Compound  Space group  Case  Theory  Ionization energy [eV]
NaHgSe(010) surface  C2/m  t_film = 13.4 Å  LDA  5.15
Ca2NiWO6(010) surface  P2_1/c  t_film = 11.0 Å  PBEsol  4.95
In2SSe2  C2/m  2D sheet, 1 monolayer  r2SCAN+D3(BJ)  6.46
GeBiTe3  P-31m  2D sheet, 4L  r2SCAN+D3(BJ)  5.10